Relaxed structures from a DFT study of Te on Sb's site at the Sb core of the 30° Shockley partial in GaSb (F-43m)

They can include metastable forms and reference structures, such as a clean host or a free molecule. Learned potentials proposed many of the starting structures, and made any amorphous part.

The defect in the dipole's cell (Ga288Sb287Te), relaxed in r2SCAN:
576
Lattice="23.1983 -21.2788 1.0439 21.9976 21.2788 -0.9209 0 0 17.3492" pbc="T T T"
Sb 13.517 10.173 -0.391
Ga 16.041 11.048 -0.252
Ga 31.081 11.091 -0.306
Sb 18.599 6.632 -0.201
Sb 26.133 6.63 -0.165
Ga 21.11 7.509 -0.165
Ga 28.628 7.515 -0.221
Sb 21.088 10.167 -0.179
Sb 28.598 10.17 -0.224
Ga 23.595 11.05 -0.172
Sb 16.071 13.714 -0.221
Ga 26.108 14.599 -0.159
Ga 18.659 3.975 -0.129
Ga 26.203 3.975 -0.107
Sb 23.605 13.709 -0.133
Ga 18.594 14.592 -0.147
Sb 18.661 17.252 -0.056
Sb 26.146 17.256 -0.079
Ga 23.836 0.433 0.044
Ga 21.183 18.151 -0.03
Ga 16.357 0.436 0.082
Sb 13.881 -0.468 0.156
Ga 14.007 -3.123 0.303
Ga 29.068 -3.097 0.263
Sb 31.695 -7.505 0.431
Sb 34.229 -3.88 0.433
Ga 11.583 -6.694 0.545
Ga 34.213 -6.567 0.533
Sb 11.554 -4.057 0.571
Sb 9.081 -7.552 0.655
Ga 6.647 -3.123 0.793
Ga 36.774 -3.04 0.929
Sb 6.793 -0.458 0.939
Ga 4.329 0.457 1.047
Sb 44.59 -0.46 1.178
Ga 42.117 0.446 1.248
Sb 4.581 3.112 1.304
Sb 36.935 -0.394 1.412
Ga 7.13 3.98 1.371
Sb 7.186 6.645 1.469
Ga 37.318 4.055 1.624
Sb 37.357 6.694 1.661
Ga 9.722 7.495 1.682
Ga 12.257 11.093 1.749
Sb 12.321 3.004 1.821
Sb 34.833 3.219 1.827
Ga 32.362 7.571 1.8
Sb 32.344 10.209 1.829
Ga 14.832 3.941 1.946
Sb 14.799 6.611 1.861
Sb 29.888 6.638 1.937
Sb 17.307 10.167 1.931
Ga 29.949 3.982 2.005
Sb 22.374 6.626 2.011
Ga 17.316 7.503 1.953
Ga 24.875 7.507 2.004
Sb 24.845 10.162 1.993
Ga 19.823 11.048 1.986
Ga 27.344 11.047 1.954
Sb 19.842 13.709 2.026
Sb 27.342 13.699 1.994
Ga 22.353 14.596 2.043
Sb 32.522 -0.438 2.13
Sb 19.94 3.089 2.061
Sb 27.464 3.089 2.064
Ga 22.441 3.97 2.074
Sb 22.408 17.255 2.133
Ga 24.916 18.158 2.112
Sb 25.133 -0.454 2.206
Ga 20.102 0.438 2.219
Ga 27.625 0.434 2.166
Ga 22.769 -17.268 2.347
Sb 17.622 -0.454 2.26
Ga 12.473 0.358 2.28
Sb 20.265 -18.168 2.383
Sb 22.838 -14.612 2.431
Ga 25.349 -13.726 2.44
Ga 22.833 -6.642 2.439
Sb 22.772 -3.987 2.366
Ga 17.744 -3.107 2.387
Ga 25.274 -3.107 2.371
Ga 17.852 -13.709 2.496
Sb 17.857 -11.059 2.522
Sb 25.373 -11.068 2.472
Ga 20.355 -10.177 2.474
Ga 27.889 -10.189 2.518
Sb 20.332 -7.523 2.455
Sb 27.881 -7.529 2.491
Ga 15.317 -6.653 2.532
Sb 15.26 -4.001 2.476
Sb 30.355 -3.981 2.475
Ga 32.864 -3.055 2.529
Ga 12.853 -10.214 2.649
Ga 30.396 -6.641 2.573
Sb 32.944 -11.101 2.679
Sb 12.839 -7.576 2.682
Sb 35.478 -7.505 2.737
Ga 34.81 0.706 2.664
Ga 7.836 -6.688 2.848
Ga 10.324 -3.111 2.765
Sb 7.86 -4.049 2.924
Ga 38.01 -6.657 2.98
Sb 38.066 -3.995 3.071
Ga 8.095 0.433 3.107
Ga 40.614 -3.13 3.164
Sb 3.066 -0.451 3.199
Ga 0.589 0.452 3.267
Sb 40.888 -0.474 3.402
Ga 38.42 0.392 3.511
Sb 8.39 3.07 3.545
Sb 10.413 -0.621 3.581
Sb 38.54 3.083 3.736
Ga 36.114 7.564 3.847
Ga 10.965 3.874 3.902
Sb 10.988 6.567 3.884
Sb 13.515 10.174 3.946
Ga 33.628 4.172 3.987
Sb 33.592 6.78 3.981
Ga 13.506 7.492 3.999
Ga 31.093 11.053 4.027
Sb 18.597 6.627 4.136
Ga 28.634 7.515 4.112
Sb 28.598 10.164 4.111
Ga 16.037 11.055 4.087
Sb 16.06 13.724 4.121
Sb 16.154 3.068 4.151
Sb 31.21 3.092 4.157
Ga 18.656 3.97 4.208
Ga 26.203 3.968 4.228
Sb 26.139 6.624 4.169
Ga 21.107 7.507 4.172
Sb 21.086 10.165 4.157
Ga 23.592 11.049 4.164
Sb 23.602 13.707 4.202
Ga 18.584 14.594 4.197
Ga 26.104 14.598 4.175
Ga 31.28 0.41 4.309
Sb 23.711 3.085 4.252
Sb 18.641 17.255 4.295
Sb 26.15 17.256 4.256
Ga 21.16 18.153 4.314
Sb 21.392 -0.451 4.386
Sb 28.81 -0.456 4.389
Ga 16.369 0.421 4.427
Ga 23.877 0.433 4.367
Sb 24.001 -18.163 4.51
Ga 26.525 -17.265 4.521
Ga 21.508 -3.104 4.524
Sb 13.897 -0.477 4.467
Ga 19.022 -17.273 4.57
Sb 19.087 -14.616 4.647
Sb 26.6 -14.607 4.61
Ga 21.587 -13.726 4.608
Sb 21.604 -11.068 4.64
Ga 24.11 -10.185 4.637
Sb 24.093 -7.528 4.617
Ga 26.603 -6.651 4.644
Ga 19.078 -6.645 4.625
Sb 19.018 -3.992 4.554
Sb 26.546 -3.995 4.564
Ga 29.053 -3.101 4.606
Ga 29.126 -13.731 4.674
Sb 29.16 -11.065 4.7
Ga 16.608 -10.181 4.701
Sb 16.585 -7.533 4.687
Ga 14.007 -3.126 4.657
Sb 14.119 -11.082 4.792
Ga 31.685 -10.182 4.821
Sb 31.699 -7.504 4.767
Sb 34.247 -3.882 4.767
Ga 11.595 -6.736 4.884
Ga 34.22 -6.569 4.867
Sb 11.561 -4.109 4.874
Sb 9.088 -7.584 4.986
Ga 6.648 -3.108 5.112
Ga 36.816 -3.083 5.245
Sb 6.761 -0.437 5.243
Ga 34.897 0.7 5.178
Ga 4.305 0.464 5.387
Sb 44.519 -0.456 5.546
Ga 42.038 0.446 5.633
Sb 4.574 3.118 5.642
Sb 37.18 -0.464 5.695
Ga 7.125 3.99 5.7
Sb 7.183 6.651 5.81
Ga 37.345 4.06 5.918
Sb 37.366 6.696 5.994
Ga 9.721 7.495 6.013
Sb 12.314 3.004 6.149
Sb 34.874 3.198 6.078
Ga 12.255 11.094 6.086
Sb 14.796 6.606 6.195
Ga 32.356 7.572 6.187
Sb 32.344 10.206 6.19
Ga 14.835 3.934 6.275
Ga 29.939 3.983 6.305
Sb 22.376 6.625 6.346
Sb 29.881 6.637 6.277
Ga 17.314 7.499 6.287
Ga 24.877 7.503 6.336
Sb 17.306 10.163 6.264
Sb 24.842 10.157 6.328
Ga 19.822 11.042 6.322
Ga 27.341 11.035 6.29
Sb 27.332 13.685 6.328
Sb 32.746 -0.38 6.412
Sb 19.948 3.089 6.394
Sb 27.456 3.087 6.405
Ga 22.446 3.97 6.41
Sb 19.842 13.701 6.359
Ga 22.351 14.591 6.378
Ga 24.906 18.153 6.438
Ga 20.15 0.44 6.545
Ga 27.577 0.433 6.547
Sb 22.403 17.249 6.464
Sb 17.683 -0.461 6.572
Sb 25.099 -0.458 6.572
Ga 12.606 0.381 6.642
Sb 20.248 -18.167 6.727
Ga 22.756 -17.266 6.689
Sb 22.769 -3.99 6.708
Ga 17.766 -3.115 6.721
Ga 25.27 -3.11 6.713
Sb 22.831 -14.609 6.771
Ga 17.859 -13.707 6.829
Ga 25.343 -13.719 6.779
Sb 25.373 -11.06 6.81
Ga 20.357 -10.177 6.814
Sb 20.331 -7.525 6.798
Sb 27.889 -7.517 6.828
Ga 22.832 -6.644 6.78
Sb 15.289 -4.022 6.798
Sb 30.377 -3.958 6.807
Sb 17.859 -11.058 6.861
Ga 27.891 -10.18 6.857
Ga 15.334 -6.672 6.867
Ga 30.409 -6.624 6.906
Ga 32.892 -3.016 6.851
Sb 32.943 -11.102 7.017
Ga 12.866 -10.258 6.985
Sb 12.869 -7.631 6.998
Sb 35.472 -7.504 7.079
Ga 10.336 -3.292 7.094
Ga 7.825 -6.714 7.167
Sb 7.827 -4.074 7.248
Ga 38.002 -6.653 7.331
Sb 38.045 -3.988 7.439
Ga 40.587 -3.116 7.516
Sb 3.043 -0.455 7.52
Ga 7.931 0.46 7.463
Sb 10.306 -0.681 7.61
Ga 0.587 0.459 7.589
Sb 40.767 -0.452 7.796
Ga 38.279 0.483 7.947
Sb 8.393 3.075 7.876
Sb 38.509 3.144 8.09
Ga 10.981 3.877 8.241
Sb 10.985 6.568 8.219
Ga 36.118 7.547 8.194
Ga 33.643 4.007 8.301
Sb 33.628 6.662 8.31
Ga 13.508 7.492 8.332
Sb 13.516 10.173 8.281
Sb 28.595 10.158 8.448
Ga 16.04 11.048 8.422
Ga 31.079 11.07 8.363
Sb 16.168 3.079 8.481
Sb 31.176 3.118 8.485
Ga 18.669 3.977 8.54
Sb 18.603 6.633 8.471
Sb 26.131 6.625 8.509
Ga 21.113 7.509 8.508
Ga 28.626 7.506 8.453
Sb 21.086 10.166 8.495
Ga 23.593 11.047 8.501
Sb 16.068 13.713 8.454
Sb 23.596 13.704 8.54
Ga 18.59 14.591 8.529
Ga 26.097 14.591 8.508
Ga 31.404 0.475 8.556
Sb 23.71 3.085 8.593
Ga 26.203 3.972 8.568
Sb 26.126 17.247 8.587
Sb 18.653 17.25 8.62
Ga 21.172 18.15 8.648
Sb 21.366 -0.453 8.748
Sb 28.911 -0.447 8.69
Ga 16.457 0.44 8.723
Ga 23.847 0.431 8.727
Sb 24.001 -18.159 8.845
Sb 14.013 -0.486 8.767
Ga 19.017 -17.268 8.917
Ga 26.521 -17.256 8.855
Sb 26.598 -14.601 8.947
Ga 21.583 -13.724 8.95
Sb 19.016 -3.995 8.9
Sb 26.555 -3.986 8.901
Ga 21.506 -3.106 8.868
Ga 29.066 -3.097 8.938
Sb 19.081 -14.61 8.989
Ga 29.125 -13.729 9.013
Sb 21.605 -11.066 8.98
Sb 29.158 -11.063 9.039
Ga 16.602 -10.193 9.044
Ga 24.112 -10.181 8.977
Sb 16.581 -7.543 9.034
Sb 24.099 -7.524 8.956
Ga 19.073 -6.649 8.97
Ga 26.61 -6.644 8.981
Ga 14.041 -3.144 8.966
Sb 31.694 -7.503 9.106
Sb 34.229 -3.879 9.108
Sb 14.111 -11.09 9.151
Ga 31.683 -10.181 9.157
Ga 11.617 -6.823 9.183
Ga 34.212 -6.566 9.208
Sb 11.628 -4.212 9.173
Sb 9.083 -7.577 9.313
Ga 6.619 -3.128 9.437
Ga 36.774 -3.039 9.604
Sb 6.661 -0.452 9.597
Ga 4.223 0.478 9.721
Sb 44.565 -0.461 9.874
Ga 42.099 0.446 9.935
Sb 4.567 3.121 9.976
Ga 7.128 3.98 10.039
Sb 36.939 -0.394 10.088
Sb 7.182 6.644 10.148
Ga 37.319 4.054 10.307
Sb 37.358 6.692 10.351
Ga 9.72 7.494 10.35
Ga 12.257 11.092 10.422
Sb 12.36 3.039 10.479
Sb 34.833 3.219 10.505
Sb 14.81 6.63 10.528
Ga 32.363 7.568 10.477
Sb 32.344 10.206 10.504
Sb 10.352 -0.676 10.592
Ga 14.866 3.968 10.608
Sb 29.888 6.637 10.613
Ga 17.327 7.513 10.624
Sb 17.311 10.173 10.604
Ga 27.344 11.041 10.624
Sb 19.943 3.09 10.735
Sb 27.463 3.089 10.74
Ga 22.443 3.971 10.748
Ga 29.949 3.981 10.681
Sb 22.374 6.626 10.686
Ga 24.876 7.506 10.678
Sb 24.845 10.16 10.667
Ga 19.827 11.051 10.661
Sb 19.842 13.711 10.701
Sb 27.337 13.692 10.658
Ga 22.353 14.596 10.719
Sb 32.523 -0.437 10.806
Ga 27.625 0.435 10.846
Sb 22.404 17.254 10.808
Ga 24.911 18.153 10.781
Sb 17.631 -0.454 10.943
Sb 25.133 -0.454 10.893
Ga 12.721 0.423 10.867
Ga 20.11 0.44 10.906
Ga 22.761 -17.265 11.026
Sb 22.774 -3.987 11.048
Sb 20.258 -18.167 11.062
Sb 22.833 -14.609 11.109
Ga 25.344 -13.722 11.119
Sb 25.371 -11.064 11.15
Sb 20.334 -7.524 11.138
Ga 22.835 -6.642 11.118
Sb 15.282 -4.015 11.14
Ga 17.761 -3.108 11.064
Ga 25.276 -3.107 11.05
Ga 17.852 -13.71 11.176
Sb 17.858 -11.06 11.205
Ga 20.356 -10.178 11.154
Ga 27.887 -10.185 11.196
Sb 27.88 -7.526 11.168
Ga 15.324 -6.666 11.207
Ga 30.396 -6.64 11.248
Sb 30.354 -3.98 11.151
Ga 32.864 -3.055 11.204
Ga 12.856 -10.224 11.341
Ga 10.339 -3.244 11.267
Ga 34.812 0.706 11.34
Sb 32.943 -11.102 11.352
Sb 12.844 -7.585 11.371
Sb 35.478 -7.505 11.412
Ga 7.834 -6.709 11.5
Sb 7.848 -4.068 11.555
Ga 38.01 -6.658 11.656
Sb 38.065 -3.995 11.748
Ga 8.131 0.443 11.651
Ga 40.612 -3.131 11.844
Sb 3.047 -0.457 11.892
Ga 0.576 0.454 11.961
Sb 40.883 -0.477 12.09
Ga 38.418 0.388 12.195
Sb 8.434 3.062 12.195
Sb 38.54 3.079 12.417
Ga 36.111 7.575 12.535
Ga 11 3.885 12.569
Sb 10.995 6.575 12.553
Sb 13.518 10.177 12.62
Ga 33.629 4.175 12.664
Sb 33.591 6.783 12.66
Ga 13.516 7.497 12.671
Ga 31.097 11.063 12.7
Sb 16.153 3.088 12.823
Sb 31.211 3.094 12.834
Sb 18.599 6.63 12.81
Sb 26.141 6.627 12.845
Ga 21.109 7.509 12.847
Ga 28.635 7.522 12.788
Sb 21.089 10.166 12.832
Sb 28.601 10.174 12.784
Ga 16.04 11.058 12.761
Ga 23.596 11.05 12.839
Sb 16.062 13.726 12.796
Ga 26.113 14.597 12.845
Sb 23.711 3.088 12.929
Ga 18.664 3.973 12.883
Ga 26.203 3.971 12.904
Sb 23.608 13.709 12.875
Ga 18.587 14.595 12.874
Sb 26.157 17.255 12.919
Ga 31.282 0.411 12.985
Sb 18.646 17.254 12.973
Ga 21.167 18.151 12.993
Sb 13.841 -0.486 13.113
Sb 28.813 -0.455 13.066
Sb 21.378 -0.448 13.079
Ga 16.325 0.442 13.076
Ga 23.869 0.435 13.052
Sb 24 -18.161 13.186
Ga 19.021 -17.274 13.25
Ga 26.525 -17.263 13.198
Sb 19.014 -3.988 13.24
Sb 26.547 -3.994 13.242
Ga 21.507 -3.102 13.205
Sb 19.087 -14.616 13.326
Sb 26.599 -14.606 13.288
Ga 21.587 -13.726 13.287
Sb 21.605 -11.069 13.318
Ga 24.111 -10.184 13.316
Sb 24.095 -7.528 13.296
Ga 19.075 -6.642 13.306
Ga 26.604 -6.65 13.322
Ga 14.022 -3.134 13.301
Ga 29.054 -3.101 13.283
Ga 29.126 -13.731 13.352
Sb 29.16 -11.065 13.375
Ga 16.605 -10.177 13.382
Sb 16.58 -7.528 13.372
Sb 31.7 -7.505 13.441
Sb 34.246 -3.884 13.442
Sb 14.113 -11.066 13.492
Ga 31.686 -10.183 13.495
Ga 11.562 -6.654 13.523
Ga 34.22 -6.57 13.542
Sb 11.534 -3.99 13.497
Sb 9.081 -7.568 13.654
Ga 6.666 -3.138 13.764
Ga 36.814 -3.085 13.921
Sb 6.9 -0.474 13.853
Ga 34.895 0.7 13.853
Ga 4.409 0.451 14.011
Sb 44.525 -0.459 14.239
Ga 42.043 0.445 14.319
Sb 4.598 3.109 14.305
Sb 37.175 -0.468 14.375
Ga 7.148 3.969 14.366
Sb 7.194 6.638 14.475
Ga 37.344 4.059 14.595
Sb 37.367 6.696 14.671
Ga 9.726 7.495 14.687
Sb 12.318 3.038 14.833
Sb 34.874 3.198 14.753
Ga 12.257 11.093 14.762
Sb 14.799 6.617 14.872
Ga 32.357 7.586 14.863
Sb 17.309 10.167 14.939
Sb 32.341 10.224 14.868
Ga 14.846 3.949 14.957
Ga 29.941 3.989 14.98
Sb 22.376 6.627 15.022
Sb 29.883 6.646 14.952
Ga 17.319 7.504 14.963
Ga 24.878 7.508 15.012
Sb 24.848 10.164 15.004
Ga 19.826 11.045 14.997
Ga 27.348 11.048 14.966
Sb 19.85 13.705 15.034
Sb 27.342 13.701 15.004
Sb 32.746 -0.381 15.088
Sb 19.941 3.092 15.074
Sb 27.458 3.091 15.08
Ga 22.443 3.971 15.087
Ga 22.362 14.596 15.053
Sb 22.424 17.254 15.138
Ga 24.935 18.158 15.114
Sb 25.102 -0.456 15.247
Ga 20.091 0.44 15.222
Ga 27.579 0.436 15.222
Sb 17.6 -0.448 15.258
Ga 12.638 0.429 15.287
Sb 20.252 -18.168 15.404
Ga 22.76 -17.268 15.367
Sb 22.834 -14.612 15.448
Sb 22.768 -3.989 15.386
Ga 17.744 -3.101 15.396
Ga 25.269 -3.109 15.389
Ga 17.858 -13.704 15.505
Ga 25.345 -13.722 15.458
Sb 17.859 -11.056 15.539
Sb 25.375 -11.062 15.486
Ga 20.357 -10.176 15.49
Ga 27.892 -10.18 15.532
Sb 20.331 -7.523 15.475
Sb 27.891 -7.518 15.503
Ga 15.313 -6.652 15.541
Ga 22.832 -6.643 15.456
Sb 15.261 -3.999 15.481
Sb 30.379 -3.959 15.482
Ga 32.893 -3.017 15.526
Ga 30.41 -6.626 15.581
Sb 32.945 -11.103 15.69
Ga 12.842 -10.179 15.661
Sb 12.818 -7.529 15.68
Sb 35.473 -7.505 15.754
Ga 7.839 -6.697 15.848
Ga 10.322 -3.233 15.752
Sb 7.829 -4.051 15.926
Ga 38.003 -6.654 16.006
Sb 38.047 -3.99 16.114
Ga 7.995 0.462 16.106
Ga 40.589 -3.118 16.191
Sb 3.138 -0.453 16.176
Te 10.39 -0.628 16.282
Ga 0.656 0.451 16.252
Sb 40.765 -0.454 16.474
Ga 38.278 0.481 16.623
Sb 8.413 3.077 16.552
Sb 38.511 3.14 16.763
Ga 10.99 3.885 16.944
Sb 10.986 6.574 16.896
Ga 36.112 7.564 16.857
Ga 33.642 4.011 16.975
Sb 33.627 6.667 16.982
Ga 13.508 7.493 17.014
Ga 31.406 0.477 17.229
Sb 16.153 3.081 17.168
Sb 31.176 3.12 17.159
Sb 23.709 3.087 17.268
Sb 21.35 -0.451 17.409
Sb 28.914 -0.447 17.362
Sb 24.017 -18.164 17.516
Ga 26.54 -17.271 17.528
Ga 21.495 -3.104 17.539
Ga 19.019 -17.269 17.591
Sb 26.608 -14.612 17.618
Ga 21.585 -13.725 17.624
Sb 24.1 -7.524 17.629
Ga 19.064 -6.643 17.639
Sb 19.001 -3.989 17.571
Sb 26.557 -3.987 17.574
Sb 19.083 -14.611 17.663
Ga 29.133 -13.736 17.682
Sb 21.608 -11.067 17.653
Sb 29.161 -11.069 17.709
Ga 16.597 -10.182 17.715
Ga 24.114 -10.182 17.651
Sb 16.569 -7.531 17.704
Ga 26.611 -6.645 17.655
Sb 14.101 -11.067 17.806
Ga 31.685 -10.184 17.832
